1. organosilicate glass (SiCOH) with CH3/Si = 1 (Si<sub>22</sub>C<sub>22</sub>O<sub>33</sub>H<sub>66</sub> model), reaction Si-CH3 + HBr → Si-Br + CH4 of one molecule with one Si-CH3 bond, at one 1.84 Å bond picked as typical, with the attacked Si bonded to O at 1.62, O at 1.63, O at 1.63 and C at 1.84 Å, and the leaving C to 3 H and 1 Si at angles of 111°, 111° and 111° to the bond, before the molecule comes: r2SCAN+rVV10 (remark: the glass is a bond-switching model) Bader charge of the attacked Si 3.16 e, Bader charge of the leaving C -0.74 e
2. amorphous CaMgSi2O6, reaction Si-O + NH3 → Si-NH2 + H-O of one molecule with one Si-O bond, at one 1.62 Å bond picked for a low transition state, with the attacked Si bonded to 4 O, and the leaving O to 1 Si, 2 Mg and 1 Ca at angles of 77°, 96° and 147° to the bond, at the transition state: r2SCAN+rVV10 (remark: a learned potential made the glass; other bonds change too; the highest of 3 saddles; the attacked bond doesn't fully break) Bader charge of the attacked Si 3.19 e, Bader charge of the leaving O -1.55 e, Bader charge of the molecule's N -1.43 e, Bader charge of the transferred H 0.67 e
3. borosilicate glass with a 4:15 molar ratio of boron to silicon (model composition Si<sub>30</sub>B<sub>8</sub>O<sub>72</sub>), reaction Si-O + HCl → Si-Cl + H-O of one molecule with one Si-O bond, prior to gas exposure, at one typical 1.62 Å bond between the Si to be attacked (bound to 4 O) and the leaving O (bound to 2 Si, bond angle 130°): r2SCAN+rVV10 (remark: the glass is a bond-switching model) Bader charge of the attacked Si 3.27 e, Bader charge of the leaving O -1.63 e
4. silicon-rich hydrogenated amorphous silicon nitride (SiN:H) with 13% H (modelled as Si52N56H16), reaction Si-Si + HCl → Si-Cl + H-Si of one molecule with one Si-Si bond, at one 2.44 Å bond picked as typical, with the attacked Si bonded to 3 N and 1 Si, and the leaving Si to 3 N and 1 Si at angles of 90°, 114° and 119° to the bond, before the molecule comes: r2SCAN+rVV10 (remark: the glass is a bond-switching model) Bader charge of the attacked Si 2.32 e, Bader charge of the leaving Si 2.27 e
5. amorphous Y2Si2O7, reaction Si-O + NH3 → Si-NH2 + H-O of one molecule with one Si-O bond, at one 1.65 Å bond picked for a low product, with the attacked Si bonded to 4 O, and the leaving O to 1 Si and 2 Y at angles of 92° and 122° to the bond, in the product: r2SCAN+rVV10 (remark: a learned potential made the glass; other bonds change too) Bader charge of the attacked Si 3.18 e, Bader charge of the leaving O -1.37 e, Bader charge of the molecule's N -1.73 e, Bader charge of the transferred H 0.63 e
6. amorphous SiBCN with 8% H (modelled as Si28B24N54C8H10), reaction Si-N + HBr → Si-Br + H-N of one molecule with one Si-N bond, at one 1.78 Å bond picked for a low transition state, with the attacked Si bonded to 3 N and 1 C, and the leaving N to 3 Si at angles of 107° and 119° to the bond, in the product: r2SCAN+rVV10 (remark: the glass is a bond-switching model; other bonds change too; the molecule splits at another bond first; the attacked bond doesn't fully break) Bader charge of the attacked Si 2.81 e, Bader charge of the leaving N -1.98 e, Bader charge of the molecule's Br -0.68 e, Bader charge of the transferred H 0.44 e
7. Si<sub>2</sub>N<sub>2</sub>O in the amorphous state, reaction Si-O + H2S → Si-SH + H-O of one molecule with one Si-O bond, at one 1.63 Å bond picked for a low transition state, with the attacked Si bonded to 3 O and 1 N, and the leaving O to 2 Si at an angle of 122° to the bond, before the molecule comes: r2SCAN+rVV10 (remark: a learned potential made the glass) Bader charge of the attacked Si 3.19 e, Bader charge of the leaving O -1.63 e